* Cs2SrH2F2 (Pbam): r2SCAN+rVV10 (remark: with a line 98% as strong at 587 cm⁻¹) frequency of the most intense IR-active mode 548 cm⁻¹
* NaBaPdH3 (P63/mmc): r²SCAN (remark: with a line 81% as strong at 1398 cm⁻¹) frequency of the most intense IR-active mode 278 cm⁻¹